Calculated properties

crystal & symmetry & system & method & remark & result \\
\hline
H2O adsorbed on Al/Ni-terminated NiAl(110) precovered with 10.7 O per nm² & - & 0.94 nm² cell & rev-vdW-DF2 & this method missed its lab check on clean surfaces; the surface itself rearranges & E$_{ads}$ (negative if bound) -1.18 eV; ΔΔE_ads vs. clean surface (positive = weaker binding) -0.63 eV \\
Pca2₁ HfO$_{2}$ with In on 3.12% and Nb on 3.12% of the cation sites & - & 0 GPa, Hf$_{30}$InNbO$_{64}$ quasirandom supercell, single configuration & r2SCAN+rVV10 & - & mean static relative permittivity at constant strain 21.4; static dielectric constant along the long a axis at fixed strain 19.2; ε$_{22}$(0), electronic plus ionic, at fixed strain 23.3; low-frequency dielectric constant along [001], the polar axis, at constant strain 21.8 \\
diamond cubic Si & Fd-3m & Sc on Si's site, net spin 1 μB at charge 0 and 0 μB at charge -1 & r2SCAN & from an extrapolated curve; such values missed their lab check & relaxation energy in charge state 0, from the equilibrium geometry of charge state -1 0.18 eV; Huang–Rhys factor for lattice relaxation after the charge-state change -1 → 0, evaluated in charge state 0 16 \\
zinc-blende AlP & F-43m & interstitial Ta & r2SCAN with HSE06 band edges & a lower state may be missing & ZPL energy for hole capture by the +1 charge state 1.32 eV; Franck–Condon shift for hole capture at charge +1 0.19 eV; average phonon energy for hole capture in charge state +1 46 meV; Huang–Rhys factor (lower bound) for hole capture in the +1 charge state 4.1; classical nonradiative hole-trapping barrier (defect charge +1 before capture) 1.71 eV; free-to-bound emission linewidth at room temperature (hole capture in charge state +1) 0.26 eV \\
N dangling bond bonded to two Si, close to the interface of Si$_{3}$N$_{4}$ on (001) Si & - & 0.1 Å from interface 2 on the Si side & HISS & one site in one model; shallow levels aren't counted & stable defect charge at E$_{F}$ − E$_{V}$ = 0, with E$_{V}$ that of Si 0.00 e; equilibrium defect charge for the Fermi level at E$_{C}$ of Si -1 e \\
melt-quenched amorphous InGaZnO$_{4}$ (quench rate 270 K/ps) & - & O atom (bonded to 1 In and 2 Zn; to 1 In and 3 Zn without the defect; 3.53 Å from the defect) at interstitial H (charge +1; as a hydroxyl; nearest metals Zn at 2.6 Å, Ga at 2.7 Å, In at 2.7 Å, Zn at 2.7 Å and Zn at 2.8 Å) & r2SCAN & not checked against measurements; a learned potential made the glass; without the cell's charged background, about 0.2 eV higher per unit of positive charge; with the core hole its sign may differ & O 1s XPS binding energy shift (initial-state approximation) referenced to the mean of all O sites in the defect-free film -0.22 eV; initial-state ΔBE(O 1s) vs. the same atom without the defect -0.26 eV \\
amorphous indium gallium zinc oxide with an atomic ratio of In:Ga:Zn = 10:1:1 & - & O atom (bonded to 3 In; 2.77 Å from the defect) at an O vacancy holding one H (charge -1; as H on metal; the missing O was bonded to 3 In; nearest metals In at 2.1 Å, In at 2.2 Å, In at 2.4 Å, Ga at 2.9 Å and In at 3.5 Å) & r2SCAN & such values missed their lab check; a learned potential made the glass; it may ionize in a larger cell; metals trap two of the electrons, and in HSE06 such forms are almost never as stable as charge +1; includes a lasting rearrangement of the glass & ¹⁷O QCC (C_Q) 5.35 MHz; asymmetry parameter of the nuclear quadrupole interaction 0.26 \\
Zr dopant on the Hf site at the 180° (010) domain wall in orthorhombic Pca2_1 HfO$_{2}$ & - & with the tetragonal pattern kept and the polar layers in register, at -1% biaxial strain across the polar axis, charge 0, defect at (0, 0, 0) of the non-polar parent's cell, one defect per 53 Å² of wall & r2SCAN+rVV10 & not checked against measurements & defect-to-DW binding energy (positive means attraction) 0.035 eV; magnitude of the defect energy difference between the two domains 0.000 eV \\